Calculated properties

Crystal & Case & Functional & Remark & C_Q(⁷¹Ga) [MHz] \\
\hline
am-InGaZnO₄ & Ga atom (bonded to 4 O; 3.05 Å from the defect) at an O vacancy holding one H (charge +1; as H on metal; the missing O was bonded to 1 In, 1 Ga and 1 Zn; nearest metals Ga at 2.0 Å, In at 2.3 Å, Zn at 2.5 Å, Ga at 2.8 Å and Ga at 3.2 Å) & LAK on r2SCAN geometries & such values missed their lab check; a learned potential made the glass & 19.7 \\